α-cristobalite SiO2(101) with 4.9 single silanols per nm², surface O atom (bonded to H and Si, and to Zr of the adsorbate; 0.1 Å above the adsorbate-free surface's top heavy atom) beside the adsorbed product of the step O-H* + Zr(NEtMe)4 → O-Zr(NEtMe)3* + HNEtMe, coverage 0.61 per nm²; r2SCAN+rVV10 (remark: the product may have lower forms); O–H bond length 0.96 Å; O–Si bond length 1.65 Å; O–Zr bond length to the adsorbate 2.55 Å
hydroxylated wurtzite ZnO(0001) surface with 5.6 OH per nm² in bridge sites, surface O atom (bonded to H and Zn, and to Ga of the adsorbate; donating an H bond to O; 0.5 Å above the adsorbate-free surface's top heavy atom) beside the adsorbed product of the step O-H* + GaEt3 → O-GaEt2* + C2H6, surface concentration Γ = 0.92 nm⁻²; r2SCAN+rVV10 (remark: the slab has an unscreened polarization field; the product may have lower forms); O–H bond length 0.97 Å; O–Zn bond length 1.98 Å; O–Ga bond length to the adsorbate 1.97 Å; d(H···O) of the donated H-bond 2.16 Å
bare monoclinic HfO2(-111), O atom (bonded to H and C, and to Hf of the surface) of intact adsorbed HCOOH, coverage 0.76 per nm²; r2SCAN+rVV10 (remark: at best metastable, as a reacted form is lower); O–H bond length 0.96 Å; O–C bond length 1.53 Å; adsorbate–surface O–Hf bond length 2.28 Å; vertical distance above the highest heavy atom of the adsorbate-free surface 1.2 Å
hydroxylated α-Al2O3(0001), with 15.3 bridging OH per nm², surface O atom (bonded to H and Al, and to Si of the adsorbate; donating an H bond to O; 0.3 Å above the adsorbate-free surface's top heavy atom) beside intact adsorbed SiCl2, coverage 0.73 per nm²; r2SCAN+rVV10; O–H bond length 1.01 Å; O–Al bond length 1.94 Å; O–Si bond length to the adsorbate 1.80 Å; d(H···O) of the donated H-bond 1.73 Å
amorphous InGaZnO4 with 6.9 OH per nm², surface O atom (bonded to H and 2 Zn; accepting an H bond from O; 1.8 Å below the surface's top heavy atom; one of 2 alike); r2SCAN+rVV10 (remark: one small patch, and a learned potential made the glass; the surface is metastable, as it has a lower form); O–H bond length 0.96 Å; O–Zn bond length 1.98 Å; H···A distance as acceptor A in O–H···A 1.82 Å
4H-SiC(0001) with a monolayer of OH (one on each top Si site), surface O atom (bonded to H and Si, and to Hf of the adsorbate; level with the adsorbate-free surface's top heavy atom; one of 2 alike) beside the adsorbed product of the step O-H* + HfCl4 → O-HfCl3* + HCl, surface concentration Γ = 1.02 nm⁻²; r2SCAN+rVV10 (remark: an idealized termination; the product may have lower forms); O–H bond length 0.97 Å; O–Si bond length 1.69 Å; O–Hf bond length to the adsorbate 2.35 Å